Computed values

## monoclinic In₂TaNbO₈ (No. 3)
GGA-PBEsol results
hole eff. mass (directional harmonic avg.): 1.959 m₀

## Ba3ZnTaNbO9 (P3m1)
MACE-MPA-0 (machine-learned potential) results
remark: without LO-TO splitting
maximum zone-center phonon frequency (no LO-TO splitting): 758 1/cm

## TiVO4 (I-4m2), -0.75% biaxial strain in the (001) plane
LAK results
magnetic moment per atom: 0.17 Bohr magnetons per atom

## tetragonal Cu₅CoAl₄ (No. 123)
GGA-PBEsol results
magnetic moment per atom: 0.11 Bohr magnetons per atom

## tetragonal Au₄Ni (No. 139)
MACE-MPA-0 (machine-learned potential) results
cell volume per atom: 16.6 Å^3/atom

## TiNb2Mo4 (R3m)
r²SCAN results
mass per unit volume: 8.677 g/cm^3
nearest-neighbor distance averaged over all atoms: 2.698 Å
unit-cell edge length a: 3.018 Å
c lattice constant: 44.94 Å
average Ti-site bond length (12 nearest neighbors): 2.921 Å

## cubic K₂NaSmCl₆ (No. 225)
GGA-PBEsol results
cell volume per atom: 30.0 Å^3/atom

## orthorhombic ordered In₀.₅Al₀.₅N (No. 29), on the lattice of GaAlN2
LDA results
calculated direct band gap: 2.233 eV
measured: In0.5Al0.5N (alloy, wurtzite, P63mc): optical gap = 2.56 eV (film, sputtered on sapphire, degenerate n-type 10^20-10^21 cm-3, Burstein-Moss shifted)

## tetragonal Hf₅Cd₄Al (No. 123), +1.5% biaxial strain in the (001) plane
r²SCAN results
calculated E_g: 0.00 eV

## rhombohedral KLiAgAs (No. 160)
r²SCAN results
mass per unit volume: 3.766 g/cm^3
nearest-neighbor distance averaged over all atoms: 2.745 Å
unit-cell edge length a: 4.527 Å
c lattice constant: 17.06 Å
average Ag-site bond length (6 nearest neighbors): 2.662 Å

## tetragonal CoAu₇ (No. 139)
HSE12s results
average DOS within approximately ±0.4 eV of the Fermi level: 0.233 states/eV per atom
largest single-site spin moment (m_max): 2.096 Bohr magnetons

## tetragonal Ti₈CoZn₃ (No. 123), +4.5% shear strain between [110] and [001]
BEEF-vdW results
average DOS within approximately ±0.4 eV of the Fermi level: 0.912 states/eV per atom
spin polarisation in the vicinity of the Fermi level: -0.29 %
largest single-site spin moment (m_max): 0.603 Bohr magnetons

## trigonal ZrNbInC (No. 164)
GGA-PBEsol results
average DOS within approximately ±0.2 eV of the Fermi level: 0.323 states/eV per atom
polycrystalline shear modulus in the Voigt-Reuss-Hill approximation: 98.85 GPa
aggregate Young's modulus Y (VRH): 242.9 GPa
c11: 289.9 GPa
c12: 78.47 GPa
c13: 87.73 GPa

## monoclinic PdNiCu₃ (No. 15)
r²SCAN results
cell volume per atom: 12.0 Å^3/atom

## tetragonal PbCdTe₂ (No. 123)
GGA-PBEsol results
average DOS within approximately ±0.2 eV of the Fermi level: 0.352 states/eV per atom

## triclinic GaAlSTeSe (No. 1), -0.5% biaxial strain in the (100) plane
HSE results
calculated E_g: 2.86 eV